DFT results

Boltzmann equation in r2SCAN gives fergusonite LuNbO4 (C2/c) a relative coherence contribution to the lattice thermal conductivity at 300 K (BTE, r2SCAN) of 8.00 %, a κ_ph anisotropy ratio (max/min, 300 K, r2SCAN-BTE) of 1.37, a minimum over directions of the r2SCAN lattice thermal conductivity (LTC) at 300 K of 4.04 W/(m·K), an average frequency-normalised phonon linewidth at 300 K (Boltzmann transport, r2SCAN) of 2.50 % and a direction-averaged lattice contribution to the thermal conductivity at 300 K from Boltzmann transport theory at the r2SCAN level of 4.95 W/(m·K).

r2SCAN+U predicts that SrFeTeO6 (C2, #5) (remark: the magnetic order is undecided) has a magnetization M of 0.44 Bohr magnetons per atom.

r²SCAN gives DyMgPd (P-62m, #189) (remark: 4f levels left out) a computed energy band gap of 0.00 eV.

r²SCAN gives CeOs4B4 (P42/n) (remark: without scattering by electrons or spins) an a-axis lattice thermal conductivity at 300 K (r2SCAN, phonon BTE) of 12.12 W/(m·K), a r2SCAN lattice thermal conductivity κ_L in the b direction at 300 K from the phonon Boltzmann equation of 12.12 W/(m·K), a κ_L along c at 300 K (r2SCAN-BTE) of 23.80 W/(m·K), a direction-averaged phonon thermal conductivity of the isotopically pure crystal at 300 K from the Boltzmann transport equation with r2SCAN of 16.40 W/(m·K) and a maximum directional lattice thermal conductivity at 300 K from the Boltzmann transport equation with r2SCAN of 23.80 W/(m·K).

Boltzmann equation in PET-MAD, on a structure that the potential relaxed and DFT didn't gives Sn3Te4 (R-3m, #166) (temperature: 300) (remark: without scattering by electrons; metallic, and in good metals electrons carry most of the heat; the lattice part leaves out scattering by electrons, so may be too high) a lattice thermal conductivity κ_b at 300 K from BTE calculations with an ML potential of 2.41 W/(m·K) and a κ_ph ∥ c (300 K, BTE, ML potential) of 0.39 W/(m·K).

r2SCAN+U gives Sr2Ti3O8 (C2/m, #12) a calculated density of 4.83 g cm⁻³.

r2SCANh predicts that NdAgTe2 (P-421m) has a calculated density of 6.57 g cm⁻³ and a ΔE vs. competing phases of 20 meV/atom.

r²SCAN gives CaIr2O6 (P-31m, #162) a rigidity modulus of 48 GPa and a tensile modulus of 126 GPa.

phonons alone in r2SCAN, at 300 K gives ZrMoSi (Pnma, #62) an electron λ_mfp (300 K, r2SCAN, any SOC correction applied) of 6.0 nm and a phonon-limited electrical resistivity at 300 K of 40.19 μΩ cm.

r²SCAN predicts that ZrNb2N2 (R-3m, #166) has a formation energy from the elements of -1.30 eV per atom.

r2SCAN, harmonic predicts that Sm3CdN (Pm-3m, #221) has a min. optical phonon freq. at Γ (DFT-r2SCAN, neg. if imag.) of 72 cm-1, an ω_max(Γ) (r2SCAN, no LO-TO splitting) of 339 cm-1, a r2SCAN minimum phonon frequency ω_min over cell-doubling modes (< 0 if imaginary) of -42 cm-1, a wavenumber of the largest imaginary mode at the r²SCAN level (written as negative, 0 if absent) of -42 cm-1, a highest frequency in the r²SCAN phonon dispersion of 429 cm-1 and a frequency of the octahedral tilting phonon from r2SCAN (imaginary values given as negative) of -42 cm-1.

HSE06 predicts that chalcopyrite ZnSiAs2 has a largest eigenvalue of the κ_l tensor at 300 K (HSE06 + BTE) of 21.24 W/(m·K).

r²SCAN predicts that HfNb2C2 (R-3m) has a mean atomic volume of 13.4 Å3/atom.

r2SCAN, from the Fermi surface predicts that Ba2Ga (C2/m, #12) has an average plasma frequency of 1.80 eV.

r²SCAN predicts that Ni3Hg2S2 (R-3m, #166) has a spin polarization P of the electric current (P < 0 for minority spin) of 0.00 %, a minimum directional plasma frequency of 2.39 eV, an intraband plasma frequency maximised over crystal directions of 4.04 eV, a product of bulk resistivity and electron mean free path of 17.4 10⁻¹⁶ Ω m², a ρ_0λ along the optimal transport axis of 13.9 10⁻¹⁶ Ω m² and a ρλ figure of merit along the least favorable axis of 35.1 10⁻¹⁶ Ω m².

r²SCAN gives HfCuSn (P6_3mc, #186) a calculated density of 10.88 g cm⁻³, a ΔE vs. competing phases of -12 meV/atom, an atomisation energy per atom of 4.80 eV per atom and a total density of states (TDOS) at E_F of 0.33 per eV per atom.